chalcopyrite CdSiSb2, (116) face
functional: r2SCAN+rVV10
surface energy σ: 0.65 J/m^2

SrHf(BO3)2 (R-3)
functional: Boltzmann equation in r2SCAN
off-diagonal share of κ_lat at 300 K with the r2SCAN meta-GGA: 4.74 %
anisotropy factor κ_lat(max)/κ_lat(min) at T = 300 K from the BTE with the r2SCAN meta-GGA: 1.61
300 K lattice thermal conductivity (LTC) in the lowest-κ direction from r2SCAN Boltzmann transport calculations: 3.55 W/(m K)
mean fractional phonon linewidth ⟨Γ/ω⟩ at T = 300 K from r²SCAN: 2.0 %
average lattice thermal conductivity at 300 K from the Boltzmann transport equation with r2SCAN: 5.00 W/(m K)

Na2FeF5 (C2/c), gap: HSE06, wavelength: 203, period: 105, width: 32, height: 158
functional: r2SCAN+U with the gap of HSE06, with independent particles
refractive index n of the film at 203 nm: 1.78
203 nm k value of the film: 0.18

MgV2O4 (I41/a)
functional: r2SCAN+U
MFP above which phonons contribute half of κL at 300 K from the Boltzmann transport equation with r²SCAN+U: 146.3 nm
r2SCAN+U BTE 4ph share of heat-carrying phonon scattering at T = 300 K: 3.2 %

Sc2GeTe4 (C2/m)
functional: r2SCAN+rVV10
LTC in the direction of easiest heat flow at 300 K from the phonon Boltzmann equation at the r2SCAN level: 1.36 W/(m K)

LiNi2O4 (Imma), temperature: 300
functional: Boltzmann equation in PET-OMat, on a structure that the potential relaxed and DFT didn't
remark: without scattering by spins
MLIP-based phonon thermal conductivity in the b direction at 300 K from Boltzmann transport theory: 18.34 W/(m K)
c-axis κ_lat at 300 K from Boltzmann transport with a machine-learned force field: 14.64 W/(m K)

Sr2ScGaO5 (Ima2)
functional: HSE
ΔHf: -2.91 eV per atom

ordered Mg0.2Zn0.8Se (I-4), temperature: 600, bands: hse06, carriers: electrons, doping: 19
functional: strained cells' stresses (r2SCAN)
P-wave modulus (AMSET input): 97 GPa

Th2Se5 (Pbcn), temperature: 600, bands: hse06, doping: 19
functional: Boltzmann transport at a constant relaxation time (r2SCAN's bands fitted to HSE06's, with spin-orbit coupling)
S (p = 10¹⁹ cm⁻³, T = 600 K, constant τ): 502 μV/K
conductivity mass of holes (p = 10¹⁹ cm⁻³, T = 600 K): 0.20 m₀
Fermi surface complexity factor at a hole concentration of 10¹⁹ cm⁻³ and 600 K: 42.2
(S²σ)_max for hole doping (CRTA, τ = 10 fs, T = 600 K): 187.0 μW/(cm K²)
maximum p-type power factor along the best axis at 600 K (τ = 10 fs): 280.8 μW/(cm K²)
thermoelectric power factor (PF) anisotropy ratio, best/worst axis, with hole doping optimised for the best axis (T = 600 K): 190.4

Sc3AsTe2 (R-3m)
functional: r²SCAN
cell volume per atom: 23.7 Å³/atom

AgMg2AlSe4 (I-42m)
functional: HSE
computed minimum direct energy gap: 2.97 eV

double perovskite Ba2ZnWO6
functional: AMSET without the carriers' screening of phonons (r2SCAN's bands fitted to HSE06's, with spin-orbit coupling)
relative contribution of polar optical phonons to electron scattering in the pure crystal at 600 K: 100 %
n-type power factor anisotropy at 600 K (AMSET, best-axis peak over worst-axis value at the same doping): 1.0
(S²σ)_max along the best-performing axis (n-type, T = 600 K, AMSET): 3.3 μW/(cm K²)
electrical conductivity σ calculated with AMSET for 10¹⁹ cm⁻³ electron doping at 600 K: 2 S/cm
AMSET carrier mobility at an n-type doping level of 10¹⁹ cm⁻³ and T = 600 K: 2 cm²/Vs